Computed values

Within RPBE//r2SCAN+rVV10, the reaction HF(g) → F(surface) + 1/2 H2(g) on F adsorbed on clean Si(111)-2×2 (adatom and rest-atom structure), 5.2 atoms/nm² (1.53 nm² cell) (remark: r2SCAN+rVV10 missed its lab check on metals; a rebuilt layer, which a real surface needn't reach) is found to have a mean reaction energy (from zero up to this coverage) of -1.62 eV.